Simulation summary

At the DFT-r2SCAN level, ordered KI1.5Br0.5 (No. 12) (remark: doubtful) shows a conduction-band effective mass of 0.90 m0.